Computed values

ωB97M-V/SMD//B3LYP-D4 predicts that the solution-phase reaction HBr + Ga(OH)2(NHGa(OH)2(H2O))(H2O) → Ga(OH)2(NH2)(H2O) + GaBr(OH)2(H2O) (H2O solvent) (pure water as a continuum only, non-dissociated solutes at 1 mol/L) (remark: checked against only a few measurements) has a reaction Gibbs energy ΔrG at 25 °C of -84.9 kJ mol⁻¹ and an electronic reaction energy of -73.1 kJ mol⁻¹. rev-vdW-DF2//r²SCAN+rVV10 predicts that the reaction MoCl5 → MoCl4* + Cl* at a full inhibitor layer of aniline (bound by aniline + OH* → C6H6N* + H2O; 4.2 per nm²) on amorphous HfO2 with 6.7 OH per nm² (1.19 nm² cell) (remark: not checked against measurements; an unconfirmed saddle; one patch of a glass that a learned potential made; the adsorbed precursor is ionized, so this holds only at about one per cell) has a reaction barrier from the adsorbed state of 2.08 eV. LAK on r²SCAN geometries predicts that Tl-doped InAs (F-43m, 6.25% of In sites substituted, 1.1×10²¹ cm⁻³) (non-SOC calculation, ordered array of charge-neutral dopants, undoped r2SCAN+rVV10 cell parameters) (remark: not checked against measurements) has a number of itinerant carriers in the host bands per dopant of 0.00. ωB97X-D3(BJ) predicts that gaseous TiMeF2⁻ (triplet, anion of: difluoro(methyl)titanium) (remark: a ground state's spin is unsure) has an internuclear separation R(Ti–C) of 2.212 angstrom, a r(Ti-F) (center to ligand) of 1.882 angstrom, a minimum bond angle θ(C–Ti–F) of 111 degrees, a maximum bond angle θ(C-Ti-F) of 115 degrees and a F-Ti-F bond angle of 134 degrees. GGA-PBEsol gives Al on Si's site in a stack of amorphous SiO2 between TaN(001) electrodes with 4.0 more O per nm² (2.4 Å from the electrode's outer plane at interface 1, at a site bonded to 4 O, 8.0×10¹³ per cm²) (remark: one site in one model; the defect moves or rebonds away from this site; includes another atom's leaving its site) a defect-induced gain in Bader electrons of the electrode of -0.23 and an atoms-in-molecules (AIM) net charge on the aluminum atom of 2.56 e. r²SCAN gives a Ga atom (bonded to 4 O; to 5 O without the defect; 2.23 Å from the defect) at an O vacancy holding one H (charge +1; as H on metal; the missing O was bonded to 4 Ga; nearest metals Ga at 1.8 Å, Ga at 2.1 Å, Ga at 2.2 Å, Ga at 2.3 Å and Ga at 3.4 Å) in amorphous Ga2O3 (remark: not checked against measurements; a learned potential made the glass; without the cell's charged background, about 0.2 eV higher per unit of positive charge; with the core hole its sign may differ) an initial-state Ga 1s core-level binding energy shift relative to the Ga average in the defect-free film of 0.20 eV and a change in the atom's initial-state Ga 1s binding energy on introducing the defect of 0.30 eV. r²SCAN-D4//ωB97X-D3(BJ) predicts that the gas-phase dissociative ionization e⁻ + Mo(NMe2)3 → Mo(NMe2)2 + NMe2⁺ + 2 e⁻ (remark: not checked against measurements; a ground state's spin is unsure; the ion is taken intact, though it has a lower isomer) has an Eth (thermochemical, 0 K) of 11.57 eV. RPBE on r²SCAN geometries predicts that the recoil ejection of Cl from the surface of clean Cu(110) + 2.8 Cl/nm² (primary knock-on atom Cl in the topmost position, 2 Cl–Cu bonds to the slab, directed along the normal toward vacuum, 0.72 nm² cell, 0 K) (remark: the same calculation in r2SCAN missed its lab check on differences between elements' cohesive energies) has a vertical dissociation energy for removing a neutral chlorine atom at fixed geometry of 3.18 eV. r²SCAN+rVV10 predicts that rutile TiO2 codoped with 1 Sc_Ti and 1 F_O per 8 f.u. (stress-free Imm2 phase, lowest-energy configuration sampled) (remark: not checked against measurements) has an ECoN(Ti) of 5.7, a largest deviation of Ti from its ideal lattice site of 0.18 angstrom, a largest deviation of F from its ideal lattice site of 0.01 angstrom and a largest deviation of O from its ideal lattice site of 0.12 angstrom. GGA-PBEsol gives BiPbPd2 [Cm, no. 8] (relaxed using the r2SCAN functional, c the shortest axis and b the longest) an average Fermi velocity of 6.26 ×10⁵ m/s. HISS gives N on O's site near the interface of amorphous Al2O3 on amorphous InGaZnO4 (2.7 Å into the amorphous InGaZnO4 from interface 2) (remark: one site in one model; a metastable level in HSE06; includes a wider rearrangement of the stack; the same calculation in HSE06 missed its lab check) an ε(0/-1) − E_VBM, a-InGaZnO4 of 1.89 eV. r²SCAN gives the recoil ejection of O from the surface of monolayer of MoS2, then modified (added O: 0.7 per nm²) (1.40 nm² slab at 0 K, outermost O launched along the outward normal, 1 bond to substrate S) (remark: not checked against measurements) a vertical dissociation energy for removing a neutral oxygen atom at fixed geometry of 3.35 eV. B2GP-PLYP-D3(BJ)//ωB97X-D3(BJ) predicts that the reaction AsOBr3(g) + e⁻ → AsOBr2⁻(g) + Br(g) (remark: not checked against measurements) has an Eth (thermochemical, 0 K) of -2.01 eV. HSE06 gives Fe at the In position (Fe_In) in bixbyite In2O3 (S6-symmetric In site, charge +2, 3 unpaired electrons) an on-site spring constant k_min of iron in the most compliant direction of 16.9 eV/Å², an intermediate principal value of the onsite force-constant tensor Φii of the iron atom of 21.2 eV/Å² and an on-site spring constant k_max of iron in the direction of greatest stiffness of 21.2 eV/Å². r²SCAN predicts that an O atom (bonded to 2 In, 1 Ga and 1 Zn; 2.85 Å from the defect) (the lower in shift of 2 such) at an O vacancy holding one H (charge -1; as H on metal; the missing O was bonded to 3 In; nearest metals In at 1.8 Å, In at 1.9 Å, In at 2.1 Å, Ga at 3.5 Å and In at 3.7 Å) in a-In–Ga–Zn–O with cation ratio In:Ga:Zn = 3:1:1 (remark: not checked against measurements; a learned potential made the glass; it may ionize in a larger cell; metals trap two of the electrons, and in HSE06 such forms are almost never as stable as charge +1; without the cell's charged background, about 0.2 eV higher per unit of positive charge; with the core hole its sign may differ) has an initial-state O 1s core-level binding energy shift relative to the O average in the defect-free film of -0.09 eV and a change in the atom's initial-state O 1s binding energy on introducing the defect of -0.11 eV. r²SCAN+rVV10 gives a shorted capacitor of wurtzite Al0.67Sc0.33N (0001) between Ti-ended TiB2(0001) electrodes (8 cation planes thick, ordered alloy with zigzag chains of the rarer cation, AlB2-type TiB2 strained to fit the film, abrupt single-domain model, planes counted from the interface that the polarization points away from) (remark: not checked against measurements; the electrode is strained by up to 6.8%) a cation–anion polar displacement along the film normal in cation plane 1 of 0.65 angstrom, a cation–anion polar displacement along the film normal in cation plane 2 of 0.53 angstrom, a cation–anion polar displacement along the film normal in cation plane 3 of 0.54 angstrom, a cation–anion polar displacement along the film normal in cation plane 4 of 0.54 angstrom, a cation–anion polar displacement along the film normal in cation plane 5 of 0.55 angstrom and a cation–anion polar displacement along the film normal in cation plane 6 of 0.54 angstrom. rev-vdW-DF2//r²SCAN+rVV10 predicts that MeCHO adsorbed on Si(100)-(2×1), with one OH and one H on each dimer, and every OH on the same side of the row (non-dissociative adsorption, θ = 0.85 nm⁻²) (remark: not checked against measurements; at best metastable, as a reacted form is lower in r2SCAN+rVV10) has an E_ads (negative for stable adsorption) of -0.57 eV. harmonic transition-state theory on optB88-vdW//rev-vdW-DF2 gives the reaction Al(CH3)2F* → Al(CH3)2* + F* on Al/Ir-terminated IrAl(110) (remark: the same calculation in rev-vdW-DF2 missed its lab check on barriers) a log10 of the rate constant of the forward reaction in s⁻¹ at 200 °C of 0.4, a log10 of the rate constant of the forward reaction in s⁻¹ at 300 °C of 2.7, a log10 of the rate constant of the forward reaction in s⁻¹ at 400 °C of 4.2, a log₁₀(k_−1/s⁻¹), reverse step, per site with θ = 1 for each reacting adsorbate, T = 300 °C of 10.2 and a reactive sticking coefficient at 300 °C (log10) of 0.0. RPBE + Boltzmann transport predicts that NiAs-type BiNi [P63/mmc, no. 194] (remark: the same calculation in r2SCAN missed its lab check) has an a-axis phonon-limited resistivity at 373 K of 12.8 μΩ-cm, a c-axis phonon-limited resistivity at 373 K of 18.8 μΩ-cm and a phonon-limited electrical resistivity at 373 K, averaged over directions of 14.3 μΩ-cm. LDA predicts that wurtzite GaN with Zn on 4.17% of the cation sites and Ti on 4.17% of the cation sites (stress-free, one quasi-random Ga44Zn2Ti2N48 cell, single domain) (remark: not checked against measurements) has a piezoelectric coefficient e33 of 0.84 C/m2, a piezoelectric coefficient e31 of -0.45 C/m2, a piezoelectric coefficient e15 of -0.30 C/m2 and an effective piezoelectric stress coefficient e31,f of a clamped film of -0.68 C/m2. ωB97M-V//ωB97X-D3(BJ) gives the gas-phase dissociative ionization e⁻ + TiCl2(NMe2)2 → TiCl(NMe2)2⁺ + Cl + 2 e⁻ (remark: not checked against measurements) an Eth (thermochemical, 0 K) of 11.04 eV. r²SCAN ΔSCF predicts that an O atom (neighbours Ga at 1.82 Å (which has 4 O), In at 2.14 Å (5 O), In at 2.19 Å (5 O)) in amorphous indium gallium oxide with an atomic In:Ga ratio of 3:1 (undefected host, quenched structure no. 3) (remark: not checked against measurements; a learned potential made the glass) has a ΔEB(O 1s) with respect to the pristine-film O average of 0.20 eV. scalar-relativistic CCSD(T) predicts that a free pair of neutral chromium and cesium atoms (lowest potential curve found, separated-atom asymptote set to zero) (remark: not checked against measurements; less sure, as one determinant describes the pair poorly) has an interaction energy ΔE_int at 3 Å of -0.586 eV. ωB97M-V/SMD//B3LYP-D4 with no outer waters predicts that [AsO2(OH)2]⁻ in aqueous solution (tetrahedral configuration, multiplicity 1) has a min. WBI(As=O) of 1.11, a largest As=O Wiberg bond index of 1.12 and an As–hydroxido Wiberg BO of 0.69. r²SCAN-D4//ωB97X-D3(BJ) gives the gas-phase ion-pair formation e⁻ + Mo(allyl)3 → Mo(allyl)2⁺ + allyl⁻ + e⁻ (remark: not checked against measurements) an Eth (thermochemical, 0 K) of 8.35 eV. scalar-relativistic PBE0 gives a free pair of neutral helium and beryllium atoms (lowest potential curve found, separated-atom asymptote set to zero) (remark: not checked against measurements) an interaction energy ΔE_int at 1.2 Å of 2.588 eV, an interaction energy ΔE_int at 1.3 Å of 2.090 eV, an interaction energy ΔE_int at 1.4 Å of 1.718 eV, an interaction energy ΔE_int at 1.5 Å of 1.420 eV, an interaction energy ΔE_int at 1.6 Å of 1.171 eV and an interaction energy ΔE_int at 1.8 Å of 0.779 eV. RPBE ΔSCF on r²SCAN+rVV10 geometries predicts that an N atom (in C6H18N3Ti; bonded to 2 C and Ti, and to Mo of the surface) of the adsorbed product of the step Ti(NMe2)4 → Ti(NMe2)3* + NMe2* on 0.5 ML O(3-fold hollow)/Mo(110)-(2×1) (surface coverage 0.89 nm⁻²) (remark: not checked against measurements; the product may have lower forms) has a N 1s core-electron binding energy shift (ΔCEBE) referenced to N attached to 2 C and one Ti in gaseous Ti(N(CH3)2)4 after addition of the work function of the surface without adsorbates of 0.33 eV. GGA-PBEsol predicts that wz-Al0.75Sc0.25N with a cation-site B concentration of 4.17% (zero stress, single Al34Sc12B2N48 SQS, monodomain state) (remark: not checked against measurements) has a C11 of 315 GPa, a C12 of 149 GPa, a C13 of 131 GPa, a C33 of 226 GPa and a C44 of 101 GPa. HSE06 ΔSCF on r²SCAN+rVV10 geometries gives hydroxylated anatase TiO2(001), with 4.7 terminal OH per nm² (remark: the real surface's full reconstruction is left out) an EB(O 1s) (interior site ~5 Å deep, E_vac = 0, calibrated to one experimental line) of 535.76 eV. RPBE + transition-state theory with r²SCAN vibrations gives the Ti adatom on the Si-terminated C54 TiSi2(111) surface (ideal cut, with a the shortest axis and c the longest) (remark: the same calculation in r2SCAN missed its lab check on pure metals' adatoms; a lower path may exist; uses lower magnetic states in which it wasn't relaxed; another, rearranged cut of this plane is lower; the path runs obliquely to this direction) a decimal logarithm of the defect diffusivity in cm²/s for surface migration across [-110] at 300 °C of -15.1, a log₁₀ δD (surface mass transport, cm³/s, 100 °C, across [-110], stoichiometric) of -47.3, a log₁₀ δD (surface mass transport, cm³/s, 300 °C, across [-110], stoichiometric) of -34.0 and a log₁₀ δD (surface mass transport, cm³/s, 400 °C, across [-110], stoichiometric) of -30.4. HSE06 (relaxed in HSE06) predicts that interstitial O2 in a-InGaZnO with In:Ga:Zn = 10:1:1 (at a site beside a void where it rests at charge 0 as a triplet O2 molecule, with O bonded to In at 2.61 Å, and O bonded to Zn at 2.40 Å, Fermi level at the conduction band minimum, against O2 gas) (remark: a learned potential made the glass; not checked against measurements, and a related check on crystals missed; without dispersion; one site in one model) has a formation energy at charge 0 of 1.69 eV, a formation energy at charge -1 of 1.07 eV and a formation energy at charge -2 of 0.66 eV. r²SCAN on r²SCAN+rVV10 geometries predicts that a C atom (in C9H24HfN3; bonded to 3 H and N; one of 3 alike) of the adsorbed product of the step Hf(NEtMe)4 → Hf(NEtMe)3* + NEtMe* on unpassivated germanium (100) in the p(2×2) tilted-dimer structure (surface coverage 0.78 nm⁻²) (remark: the product may have lower forms) has a Q_Bader of C (ground state) of 0.28 e, a Bader charge on core-ionised C, counting the hole's positive charge of -0.82 e, a core-hole-induced increase in the adsorbate's Bader electron count (overestimates CT) of 0.24 and an initial-state C 1s CLS range over like atoms (max − min) of 0.25 eV.